Simulation summary

Cs2Rb2TeHI in Imm2
functional: PBEsol+D3(BJ)
formation energy: -1.05 eV/atom

Cs2PdTe2 in Immm
functional: mBEEF
formation energy: -1.01 eV/atom